First-principles data

With r2SCAN shifted to the HSE06 gap, we obtain for CCaCsFO3 in P-62m a threshold energy for direct absorption of 1 per micrometer of 7.59 eV, a computed absorption onset energy minus bandgap of 1.21 eV, a threshold energy for direct absorption of 10 per micrometer of 8.24 eV, a 589 nm absorption coefficient due to k-conserving transitions of 0.00 per μm and a photovoltaic efficiency limit of a 0.5 μm film from direct optical transitions of 0.0 %.

Calculations on the Hf-Zr-Mn-Rh compound HfZrMnRh in F-43m with r²SCAN yield a volume per atom of 17 Å³ per atom.

Calculations on the zirconium titanium nickel antimonide Zr3Ti3NiSb2 in P-62m with r²SCAN yield a N(E_F) of 0.56 per eV per atom.

With r2SCAN+rVV10, we obtain for the rubidium actinium protactinium sulfide Rb3Ac2PaS6 in C2/m a computed band gap including spin-orbit coupling of 0.00 eV.

With r2SCAN+rVV10, we obtain for RbLaTiS4 in P21/m a mean Bader charge on rubidium atoms of 0.84 e, a mean Bader charge on lanthanum atoms of 1.94 e, a mean Bader charge on titanium atoms of 1.77 e and a mean Bader charge on sulfur atoms of -1.14 e.

With r2SCAN+rVV10, we obtain for the nickel indium selenide NiIn2Se4 in P1 a mean Ni Bader volume of 14.4 Å³, a mean In Bader volume of 20.7 Å³ and a mean Se Bader volume of 31.6 Å³.

Calculations on the Sr-Mg-Zn compound Sr2Mg2Zn15 in R-3m with r²SCAN yield a 3d-projected electron count per Zn site in the occupied bands of 10 and a band center ε_3d − E_F of occupied Zn states of -7.60 eV.

With r²SCAN, we obtain for the Zn-Ga-Al compound ZnGa4Al4 in I4/mmm a magnitude of C_Q(Ga) of 6.07 MHz, a highest-frequency Ga NQR line of 3.10 MHz, a principal EFG component V_zz at the Al site of -0.14 ×10²¹ V/m², an EFG asymmetry parameter η at the Al site of 0.39, a magnitude of C_Q(Al) of 0.508 MHz and a highest-frequency Al NQR line of 0.148 MHz.